Calculated properties

Lu2PbSe4 (Cmmm) / r2SCAN+rVV10 / formation enthalpy: -1.5 eV per atom
Na2HgS2 (I4/mmm) / r2SCAN+rVV10 / formation enthalpy: -0.9 eV per atom
NSO3F3 (P1) / r2SCAN+D3 / formation enthalpy: -0.9 eV per atom
Cs2CrCl4 (C2/c) / r2SCAN+U / formation enthalpy: -1.9 eV per atom